Simulation summary

crystal  system  method  remark  result
elementary step (CH3)2NNH2* → N(CH3)2* + NH2* on Mo(110) at an Br precoverage of 5.3 nm⁻²  slab cell with a surface area of 1.12 nm²  harmonic transition-state theory on optB88-vdW//rev-vdW-DF2  the same calculation in rev-vdW-DF2 missed its lab check on clean surfaces' barriers; the layer rearranges into a higher form than its reference, and a lower one may exist; any barrier to entering the layer is left out; may be too fast, as any rise to the separated fragments isn't counted  log10 of the reaction probability per collision from the gas (300 °C, if the layer doesn't block it) 0.0
reaction Si2H6* → 2 SiH3* on Si-terminated tetragonal WSi2(112) precovered with 9.6 CO per nm²  slab cell with a surface area of 1.24 nm²  harmonic transition-state theory on optB88-vdW//rev-vdW-DF2  the same calculation in rev-vdW-DF2 missed its lab check on clean surfaces' barriers; the layer has a lower arrangement that the search missed; the saddle has no imaginary mode on a rigid slab; the surface itself rearranges; counts from the reactant's rearranged layer; the top may be too high, as its layer is in a higher form than the reactant's; the search may have missed a lower arrangement of the layer; may include a further rebuilding of the surface; the layer is metastable; DFT didn't follow the whole path  log10 of the reaction probability per collision from the gas (300 °C, if the layer doesn't block it) -15.1
Si2Cl6* → SiCl2SiCl3* + Cl* on Co-precovered Co/Si-terminated CoSi(100) (20.5 Co/nm²)  slab cell with a surface area of 1.17 nm²  harmonic transition-state theory on optB88-vdW//rev-vdW-DF2  the same calculation in rev-vdW-DF2 missed its lab check on clean surfaces' barriers; may be too fast, as any rise to the separated fragments isn't counted; further bonds break past the saddle  log10 of the reaction probability per collision from the gas (300 °C) 0.0
HCOOH* → CHOH* + O* on Ru(0001) with 0.6 p-cymene molecules per nm² preadsorbed  1.59 nm² cell, cymene: p-cymene  harmonic transition-state theory on optB88-vdW//rev-vdW-DF2  the same calculation in rev-vdW-DF2 missed its lab check on clean surfaces' barriers; any barrier to entering the layer is left out  log10 of the reaction probability per collision from the gas (300 °C, if the layer doesn't block it) -2.1
reaction Ir(MeCp)(chd)* → Ir(cyclo[CH2CHCHCHCHCH])(MeCp)* + H* on Ir(211) precovered with 1.6 (MeCp) per nm²  1.82 nm² cell, chd: 1,3-cyclohexadiene  harmonic transition-state theory on r²SCAN+rVV10//rev-vdW-DF2  the same calculation in rev-vdW-DF2 missed its lab check on clean surfaces' barriers; may be too fast, as any rise to the separated fragments isn't counted  log10 of the reaction probability per collision from the gas (300 °C, if the layer doesn't block it) 0.0
SiH3CH3* → SiH2CH3* + H* on Si-terminated PtSi(011) (b < a < c) with 5.1 F nm⁻² preadsorbed  slab cell with a surface area of 1.58 nm²  harmonic transition-state theory on r²SCAN+rVV10//rev-vdW-DF2  the same calculation in rev-vdW-DF2 missed its lab check on clean surfaces' barriers; any barrier to entering the layer is left out  log10 of the reaction probability per collision from the gas (300 °C, if the layer doesn't block it) -3.2
reaction Si2H6* → 2 SiH3* on Si-terminated IrSi(011) (axes b < a < c) precovered with 2.5 CH2CHCH2 per nm²  slab cell with a surface area of 1.57 nm²  harmonic transition-state theory on rev-vdW-DF2  this method missed its lab check on clean surfaces' barriers; the path may rise further; any barrier to entering the layer is left out; only an estimate, as no saddle converged  log10 of the reaction probability per collision from the gas (300 °C, if the layer doesn't block it) -3.6
the reaction Rh(C2H4)2(Cp)* → Rh(C2H4)(Cp)* + C2H4* on Rh(211) precovered with 1.7 (Cp) per nm²  1.78 nm² cell  harmonic transition-state theory on rev-vdW-DF2  this method missed its lab check on clean surfaces' barriers; the layer rearranges into a higher form than its reference, and a lower one may exist; the search may have missed a lower arrangement of the layer; may be too fast, as any rise to the separated fragments isn't counted  log10 of the reaction probability per collision from the gas (300 °C, if the layer doesn't block it) 0.0
AlH(CH3)2* → Al(CH3)2* + H* over Al/Ni-terminated NiAl(110) carrying 2.4 dmap/nm²  1.64 nm² cell, dmap: 1-dimethylamino-2-propoxide  harmonic transition-state theory on rev-vdW-DF2  this method missed its lab check on clean surfaces' barriers; the layer has a lower arrangement that the search missed; any barrier to entering the layer is left out; only an estimate, as no saddle converged  log10 of the reaction probability per collision from the gas (300 °C, if the layer doesn't block it) 0.0
Si2H6* dissociation to 2 SiH3* on the Si termination of Mo3Si(110), precovered with 7.4 Br per nm²  slab cell with a surface area of 1.35 nm²  harmonic transition-state theory on RPBE//rev-vdW-DF2  the saddle has no imaginary mode on a rigid slab; the layer rearranges into a higher form than its reference, and a lower one may exist; the saddle is mainly another motion than the bond's breaking  log10 of the reaction probability per collision from the gas (300 °C, if the layer doesn't block it) -47.9
reaction Cu(hfac)(cod)* → Cu(hfac)* + cod* on Al-terminated θ-CuAl2(001) precovered with 3.8 CH3 per nm²  1.83 nm² cell, cod: 1,5-cyclooctadiene, hfac: hexafluoroacetylacetonate  harmonic transition-state theory on optB88-vdW//rev-vdW-DF2  the same calculation in rev-vdW-DF2 missed its lab check on clean surfaces' barriers; the saddle has no imaginary mode on a rigid slab; the surface itself rearranges; the search may have missed a lower arrangement of the layer; may be too fast, as any rise to the separated fragments isn't counted; further bonds break past the saddle  log10 of the reaction probability per collision from the gas (300 °C, if the layer doesn't block it) 0.0
surface reaction SiH2I2_ad → SiHI2_ad + H_ad on Si-terminated MoSi2(112) (tetragonal phase) in the presence of 5.6 coadsorbed I per nm²  slab cell with a surface area of 1.24 nm²  harmonic transition-state theory on RPBE//rev-vdW-DF2  the barrier may be far too high, as the path may not begin at the reactant's lowest pose; the surface itself rearranges; the layer rearranges into a higher form than its reference, and a lower one may exist; the search may have missed a lower arrangement of the layer  log10 of the reaction probability per collision from the gas (300 °C, if the layer doesn't block it) -28.1